First-principles data

According to B3LYP, Cr incorporated on the Ge sublattice (Cr_Ge) in InCuGeO4 [Cc] (substituted fraction x = 1/4) (remark: doubtful: differences from other cells or methods may come from unequal k-meshes, smearings or other settings) has a maximum spin magnetic moment on a single atom of 1.655 μB.

According to r2SCAN+D3(BJ)-ATM, the VRb2Cl3F (100) surface [Immm] (4.2 Å thin film) (remark: not the ground state) has a maximum spin magnetic moment on a single atom of 2.281 μB.

According to LDA (VWN), a sheet of CdI2-type VBr2 [P-3m1] (2 layers) (remark: not the ground state) has a maximum spin magnetic moment on a single atom of 2.598 μB.

At the r2SCAN+D3(BJ) level, vanadium incorporated on the Sn sublattice in 2H-tin disulfide (substituted fraction x = 1/9) shows a maximum spin magnetic moment on a single atom of 1.191 μB.

According to HISS, the (100) surface of KNa2CrO4 [I-42m] (8.6 Å film) has a maximum spin magnetic moment on a single atom of 0.866 μB.

At the mBEEF level, potassium manganese chloride [I4/mcm] shows a maximum spin magnetic moment on a single atom of 4.540 μB. Measurements on KMnCl3 (orthorhombic, Pnma) find an ordered moment of 3.78 μB (for Mn, 1.4 K).

According to SCAN, H4MnS2Cl2 [C2/m] has a maximum spin magnetic moment on a single atom of 4.508 μB.

According to DFT (PBEsol), the (001) surface of CeSI [Pbca] (11.1 Å film) has a maximum spin magnetic moment on a single atom of 0.962 μB.

According to rMS-RPBEl, Sm6O6TeS2 [P-31m] has a maximum spin magnetic moment on a single atom of 5.009 μB.

At the DFT (PBEsol) level, the (100) surface of CaNi2O5 [Pmmn] (5.4 Å film) shows a maximum spin magnetic moment on a single atom of 0.694 μB.

According to r2SCAN meta-GGA, Sm2O2S [P-3m1] has a maximum spin magnetic moment on a single atom of 4.852 μB.

At the HSE06 hybrid DFT level, MnCoO4 [Imma] shows a maximum spin magnetic moment on a single atom of 3.012 μB.

At the r2SCAN meta-GGA level, copper molybdate-III (remark: not the ground state) shows a maximum spin magnetic moment on a single atom of 0.686 μB.

At the HSE06 hybrid DFT level, Pd3VTe8 [C2/m] (remark: not the ground state; doubtful: the cells may be in different spin or electronic states, so their differences needn't come from the stated change) shows a maximum spin magnetic moment on a single atom of 2.366 μB.

According to MS-B86bl, the Cu3O2F2 (010) surface [P2_1/c] (12.0 Å thin film) has a maximum spin magnetic moment on a single atom of 0.690 μB.

At the DFT (PBEsol) level, the VBaF6 (11-20) surface [R-3] (7.4 Å thin film) shows a maximum spin magnetic moment on a single atom of 0.932 μB.

According to r2SCAN meta-GGA, MnVCa2O7 [Cm] has a maximum spin magnetic moment on a single atom of 1.507 μB.

At the r2SCAN meta-GGA level, ordered Mo0.5W2.5FeS4 [P1] shows a maximum spin magnetic moment on a single atom of 3.340 μB and an energy relative to the composition-weighted average of Mo3FeS4 and W3FeS4 in their P-1 forms of -3.722 meV/atom.

According to PBEsol+U, the SnBi2FeO6 (010) surface [P2_1/c] (12.0 Å thin film) has a maximum spin magnetic moment on a single atom of 3.646 μB.

According to HISS, the CoSrNa2O4 (100) surface [I-4] (11.4 Å thin film) has a maximum spin magnetic moment on a single atom of 2.350 μB.

At the DFT (PBEsol) level, Re incorporated on the Nb sublattice (Re_Nb) in Nb2SrBa3O9 [P-3m1] (doped with 25% rhenium) (remark: doubtful: differences from other cells or methods may come from unequal k-meshes, smearings or other settings) shows a maximum spin magnetic moment on a single atom of 0.846 μB.

According to PBEsol+SOC, RuCs4O4 [I4/m] (remark: not the ground state) has a maximum spin magnetic moment on a single atom of 1.262 μB and a max. abs. orbital moment on a single atom of 0.006 μB.

At the DFT-LDA level, MnCs3O3 [P1] shows a maximum spin magnetic moment on a single atom of 3.590 μB.

At the LDA+U level, FeCsF4 [Pbcm] (remark: not the ground state) shows a maximum spin magnetic moment on a single atom of 4.335 μB.